Simulation summary

Crystal; System; Theory; Remark; Energy of the heaped or upright form less the flat-lying form [eV]
4-atom ruthenium cluster on the bare (110) surface of rutile TiO2; unreacted with the surface; HSE06+D3(BJ)//r2SCAN+rVV10; "the same calculation in r2SCAN+rVV10 missed its lab check; depends on the slab's thickness"; 0.25
a 3-atom Ru cluster on monolayer WSe2; unreacted with the surface; PBEsol; "the same calculation in r2SCAN+rVV10 missed its lab check; the flat form isn't level"; -0.60
Mg_3 on clean Ti-terminated TiN(111); unreacted with the surface; PBEsol; "the same calculation in r2SCAN+rVV10 missed its lab check; the slab's magnetism may be an artefact; the heaped form may be barely stable, or a saddle"; 1.61
cluster of 4 Bi atoms on a 1L h-BN sheet; unreacted with the surface; rev-vdW-DF2; the same calculation in r2SCAN+rVV10 missed its lab check; -1.66
m-HfO2(-111)-supported Al_6 cluster (bare support); unreacted with the surface; rev-vdW-DF2; "the same calculation in r2SCAN+rVV10 missed its lab check; the flat form isn't level"; -0.44
a 3-atom Au cluster on bare wurtzite ZnO(10-10); unreacted with the surface; rev-vdW-DF2; "the same calculation in r2SCAN+rVV10 missed its lab check; the flat form isn't level"; 0.15
a 3-atom Ta cluster on a free monolayer of MoS2, with one top S in 16 missing; unreacted with the surface; PBEsol; "the same calculation in r2SCAN+rVV10 missed its lab check; rests on an intact structure that is metastable against reacting with the surface; the flat form isn't level"; 1.04
Ta_6 on hydroxylated α-Al2O3(0001) (15.3 bridging OH nm⁻²); unreacted with the surface; rev-vdW-DF2; "the same calculation in r2SCAN+rVV10 missed its lab check; may include a change of the surface itself; rests on an intact structure that is metastable against reacting with the surface; the flat form isn't level"; -3.64
Rh_5 on clean ZrN(100); unreacted with the surface; RPBE; "the same calculation in r2SCAN+rVV10 missed its lab check; the program warned about an electronic state"; -0.81
a 5-atom Ni cluster on Ti(0001); unreacted with the surface; PBEsol; "the same calculation in r2SCAN+rVV10 missed its lab check; the program warned about an electronic state; the slab's magnetism may be an artefact"; 2.41
Cu_6 on clean TaC(100); unreacted with the surface; r2SCAN+rVV10; this method missed its lab check; -0.28
W_2 cluster supported on a MoSe2 monolayer; unreacted with the surface; HSE06+D3(BJ)//r2SCAN+rVV10; "the same calculation in r2SCAN+rVV10 missed its lab check; rests on an intact structure that is metastable against reacting with the surface"; 0.10
Sn_4 cluster on α-cristobalite SiO2(101) with 4.9 single silanols per nm²; unreacted with the surface; HSE06+D3(BJ)//r2SCAN+rVV10; the same calculation in r2SCAN+rVV10 missed its lab check; 0.14
a 5-atom Rh cluster on W(110); unreacted with the surface; PBEsol; the same calculation in r2SCAN+rVV10 missed its lab check; 3.13
Ru_6/1T-SnS2 (monolayer); unreacted with the surface; HSE06+D3(BJ)//r2SCAN+rVV10; "the same calculation in r2SCAN+rVV10 missed its lab check; a larger cell may hold a lower, longer shape; rests on an intact structure that is metastable against reacting with the surface; the program warned about an electronic state; its magnetic state differs between methods; the flat form isn't level"; -1.46
a 6-atom Ir cluster on Ru(0001); unreacted with the surface; RPBE; "the same calculation in r2SCAN+rVV10 missed its lab check; a larger cell may hold a lower, longer shape"; 1.50
a 4-atom Cu cluster on bare TiC(100); unreacted with the surface; RPBE; the same calculation in r2SCAN+rVV10 missed its lab check; 0.14
a 5-atom Sb cluster on Mo(110); unreacted with the surface; PBEsol; "the same calculation in r2SCAN+rVV10 missed its lab check; a much lower form may have been missed; a larger cell may hold a lower, longer shape"; 5.23
Mo_5 on clean GaN(10-10); unreacted with the surface; rev-vdW-DF2; the same calculation in r2SCAN+rVV10 missed its lab check; 0.68
Ag_6 on clean distorted-cubic TaN(100); unreacted with the surface; PBEsol; "the same calculation in r2SCAN+rVV10 missed its lab check; a soft, vacancy-free slab, unlike the real crystal"; 0.43
2-atom Mo cluster adsorbed on Si(111) whose top Si atoms each carry one CH3; unreacted with the surface; PBEsol; "the same calculation in r2SCAN+rVV10 missed its lab check; rests on an intact structure that is metastable against reacting with the surface"; 0.06
Ir_4/1T-PtSe2 (monolayer); unreacted with the surface; r2SCAN+rVV10; "this method missed its lab check; a much lower form may have been missed; rests on an intact structure that is metastable against reacting with the surface; the program warned about an electronic state"; -0.89
Cu_6/CoSi2(111) (bare, Si-Co-Si-terminated); unreacted with the surface; r2SCAN+rVV10; this method missed its lab check; 1.19
Ir_3 on clean MgO(100); unreacted with the surface; rev-vdW-DF2; the same calculation in r2SCAN+rVV10 missed its lab check; -0.52